DFT results

Ta2O5 (C2/m), (001) surface, 13.8 Å film
functional: PBEsol
IP: 6.28 eV

Cd5S3SeTe (R3m), (11-20) surface, 4.2 Å film
functional: PET-OMat-S (machine-learned potential)
E_surf: 0.20 J/m²

Si₆GeC₅ (C2, No. 5)
functional: PBEsol
mixing energy relative to SiGe and SiC in the Imm2 structure: 58.27 meV/atom

HfS2 (P63/mmc), sheet, 2 layers
functional: HSE06
IP: 7.29 eV

GaAlN₂ (Cm, No. 8)
functional: PBE
cell parameter a: 11.65 Å
cell length b: 3.173 Å
c-axis lattice parameter: 7.522 Å

tetragonal rutile vanadium(IV) oxide, (100) slab, 11.3 Å film
functional: WC
D(E) averaged from about 0.2 eV below to about 0.2 eV above E_F: 0.460 states/eV per atom
spin polarisation near the Fermi level: 83.86 %
maximum local spin moment: 1.229 Bohr magnetons

germanium(II) selenide, S at the Se position in a sheet, 1 in 18
functional: PBE
cell parameter a: 3.960 Å
cell length b: 4.252 Å
thickness excluding van der Waals radii: 2.662 Å
average distance from the dopant site to its 3 nearest neighbors: 2.482 Å
ΔA_atom/A_atom: -0.267 %

Zr₄CN₃ (C2/m, No. 12), (010) slab, 8.1 Å film
functional: PBE
remark: doubtful: it includes the strain energy of another functional's geometry
E_surf: 2.90 J/m²